First-principles data

Formula	Symmetry	Case	Theory	Remark	Result
monoclinic ZrO₂	-	Y substitutional on Zr neighboring a Hf substitutional on Zr (Y(Zr)–Hf(Zr)), charge +1, spin 1, about C1 symmetry, nucleus: O with 3 Zr at 2.09 to 2.40 Å and 1 O at 2.26 Å, 2.68 Å from the atom with the most spin	HSE06	-	isotropic ¹⁷O hyperfine constant A_iso -33.7 MHz; anisotropic ¹⁷O hyperfine coupling constant b (A∥ = a + 2b) -35.2 MHz; CQ(¹⁷O) -7.48 MHz; EFG asymmetry (Vxx − Vyy)/Vzz 0.24; N↑ − N↓ in the atom's Voronoi cell 0.525 electrons; integrated s spin density inside the atomic PAW sphere 0.012 electrons
monoclinic HfO2	P21/c	Pd on Hf's site, charge +1, spin 1/2, about C1 symmetry, nucleus: O with 1 Pd at 1.97 Å and 3 Hf at 2.16 to 2.30 Å, 3.97 Å from the atom with the most spin	HSE06	-	isotropic ¹⁷O hyperfine constant A_iso 4.17 MHz; anisotropic ¹⁷O hyperfine coupling constant b (A∥ = a + 2b) 2.83 MHz; CQ(¹⁷O) -7.40 MHz; EFG asymmetry (Vxx − Vyy)/Vzz 0.11; N↑ − N↓ in the atom's Voronoi cell -0.010 electrons; integrated s spin density inside the atomic PAW sphere -0.001 electrons
theta-Al₂O₃	C2/m, #12	interstitial H neighboring a N substitutional on O (Hᵢ–N(O)), charge +1, spin 1/2, on the O site with 3 Al at a mean 1.79 Å, about C1 symmetry, nucleus: O with 3 Al at 1.75 to 1.88 Å, 2.84 Å from the atom with the most spin	r²SCAN on HSE06 geometries	this charge is never the stable one; in a test radical the isotropic part was over 25% off the all-electron value	isotropic ¹⁷O hyperfine constant A_iso -2.68 MHz; anisotropic ¹⁷O hyperfine coupling constant b (A∥ = a + 2b) -2.73 MHz
alpha-quartz SiO₂	-	interstitial Na neighboring a C substitutional on O (Naᵢ–C(O)), charge 0, spin 1/2, about C1 symmetry, nucleus: O with 2 Si at 1.61 to 1.62 Å, 2.8 Å from the atom with the most spin	r²SCAN on HSE06 geometries	in a test radical the isotropic part was over 25% off the all-electron value	isotropic ¹⁷O hyperfine constant A_iso -11.4 MHz; anisotropic ¹⁷O hyperfine coupling constant b (A∥ = a + 2b) -4.39 MHz
beta-Ga2O3	C2/m	Fe on Ga's site next to In on Ga's site, charge 0, spin 5/2, on the Ga site with 6 O at a mean 2.00 Å and the Ga site with 6 O at a mean 2.00 Å, about C1 symmetry, nucleus: O with 2 Ga at 1.84 Å and 1 Fe at 1.97 Å, 1.97 Å from the atom with the most spin	PBEsol on HSE06 geometries	-	isotropic ¹⁷O hyperfine constant A_iso -17.1 MHz; anisotropic ¹⁷O hyperfine coupling constant b (A∥ = a + 2b) -1.49 MHz; CQ(¹⁷O) 5.61 MHz; N↑ − N↓ in the atom's Voronoi cell 0.139 electrons
HfZrO4	Pc	Al on Hf's site next to N on O's site, polar orthorhombic phase, Hf and Zr in alternate (001) planes, charge -1, spin 1/2, on the O site with 2 Hf and 1 Zr at a mean 2.11 Å, about C1 symmetry, nucleus: O with 2 Hf at 2.02 to 2.16 Å and 1 Zr at 2.16 Å, 2.69 Å from the atom with the most spin	HSE06	this charge is never the stable one	isotropic ¹⁷O hyperfine constant A_iso -15.2 MHz; anisotropic ¹⁷O hyperfine coupling constant b (A∥ = a + 2b) -7.21 MHz; CQ(¹⁷O) 1.57 MHz; EFG asymmetry (Vxx − Vyy)/Vzz 0.55; N↑ − N↓ in the atom's Voronoi cell 0.042 electrons; integrated s spin density inside the atomic PAW sphere 0.002 electrons